Simulation summary

tetragonal Cu3NiS4 (I-42m) | DFT (r2SCAN) | log moment slope with log volume 2.38 | hydrostatic bulk modulus 90.0 GPa